Simulation summary

r²SCAN run on InGaZnO4 in the amorphous phase, Zn atom (bonded to 4 O at 1.87 to 2.15 Å), defect-free, quenched sample 1 (remark: such values missed their lab check; a learned potential made the glass) finished: ⁶⁷Zn NMR quadrupolar coupling parameter C_Q = 32.7 MHz, EFG tensor asymmetry = 0.85
scalar-relativistic MP2 run on isolated neutral K–K diatomic system, lowest electronic state found, classical scattering by the repulsive part of the potential, by centre-of-mass energy (remark: not checked against measurements) finished: momentum-transfer cross section at 100 eV = 3.87 Å², momentum-transfer cross section at 300 eV = 2.08 Å², momentum-transfer cross section at 1000 eV = 0.939 Å², momentum-transfer cross section at 3000 eV = 0.407 Å²
RPBE//rev-vdW-DF2 run on reaction Zr(N(CH3)2)4* → Zr(N(CH3)2)3* + N(CH3)2* on Si-terminated ZrSi2(021) (axes c < a < b) (remark: the reactant is unbound in this method, so this means little) finished: Ea from the adsorbed reactant = 0.17 eV
r2SCAN + spin-orbit coupling run on C15 Al2Y, r2SCAN structure finished: ⟨vF⟩ = 4.95 ×10⁵ m/s
r2SCAN ΔSCF on r2SCAN+rVV10 geometries run on bare (111)-oriented iridium surface, surface Ir atom (bonded to 9 Ir, and to C and Si of the adsorbate; 0.4 Å above the adsorbate-free surface's top heavy atom; one of 2 alike) beside reacted SiMe3(NHSiMe3) (split into C4H13NSi2 (on Ir) and 2 × CH3 (on Ir)), coverage 0.98 per nm² (remark: its lab check passed, but had no case like this; other products may be lower) finished: Ir 4f7/2 BE (vs. EF, one-point calibration to experiment) = 60.69 eV, Ir 4f7/2 core-level shift with respect to the substrate line = -0.12 eV, initial-state contribution to the Ir 4f7/2 core-level shift relative to the substrate peak = -0.36 eV, Ir 4f7/2 final-state shift vs. the substrate line = 0.24 eV
rev-vdW-DF2 run on I2* → 2 I* on Co(0001) (remark: this method missed its lab check; no saddle, as the path falls straight to the products; a reactant or product has no intact minimum) finished: highest energy on the proposed pathway, relative to the vapor-phase reactant = -1.46 eV
r2SCAN+rVV10 run on hydrogenated amorphous silicon carbide (a-SiC:H, 42 at.% H, Si40C44H60 cell), reaction Si-H + HF → Si-F + H2 of one molecule with one Si-H bond, at one 1.49 Å bond picked for a low transition state, with the attacked Si bonded to H at 1.49, C at 1.85, C at 1.93 and C at 1.97 Å, and the leaving H to 1 Si, in the product (remark: the glass is a bond-switching model) finished: interatomic distance from the attacked Si center to the F of the reacting molecule = 1.63 Å
CCSD(T)//ωB97X-D3(BJ) run on gas-phase dissociative ionization e⁻ + Ga(EtCp) → Ga⁺ + EtCp + 2 e⁻ (remark: not checked against measurements) finished: minimum energy thermochemically required for the reaction at 0 K = 9.58 eV
LAK run on stack of orthorhombic Hf0.5Zr0.5O2 between TiN(111) electrodes, interface 1 (remark: one small model of the interface; the same calculation in HSE06 failed its lab check on electron barriers) finished: hole injection barrier from the electrode Fermi level into the oxide valence band = 4.08 eV
HSE06 (relaxed in HSE06) run on nitrogen substituting for oxygen in amorphous indium zinc oxide with In:Zn = 5:1, at an O site originally bonded to Zn at 1.87 Å, Zn at 1.91 Å, In at 2.03 Å (remark: a learned potential made the glass; not checked against measurements, and a related check on crystals missed; one site in one model) finished: (+/0) level's depth below the conduction band minimum = 0.17 eV, (0/−) level's depth below the conduction band minimum = 0.02 eV, (+/−) level relative to the valence band maximum = 2.03 eV, (+/0) level relative to the valence band maximum = 1.95 eV, (0/−) level relative to the valence band maximum = 2.10 eV
r2SCAN+rVV10 run on isolated ZnO(110) slab of 12 cation planes built from the B1 (Fm-3m) phase, bare (remark: not checked against measurements) finished: interlayer spacing between cation layers 1 and 2 (numbered from the surface, averaged over both faces) = 1.290 Å, interlayer spacing between cation layers 2 and 3 (numbered from the surface, averaged over both faces) = 1.638 Å, interlayer spacing between cation layers 3 and 4 (numbered from the surface, averaged over both faces) = 1.451 Å, interlayer spacing between cation layers 4 and 5 (numbered from the surface, averaged over both faces) = 1.536 Å, interlayer spacing between cation layers 5 and 6 (numbered from the surface, averaged over both faces) = 1.490 Å, interlayer spacing between cation layers 6 and 7 (numbered from the surface, averaged over both faces) = 1.519 Å
r2SCAN+rVV10 run on SiBr4/α-Al2O3(0001) adsorption system, fluorinated surface with 15.3 bridging fluorine atoms/nm², coverage 0.73 per nm², intact finished: smallest interatomic distance between non-bonded adsorbate Br and surface F atoms = 3.35 Å, largest change in d(Br–Si) from the free to the adsorbed molecule = -0.001 Å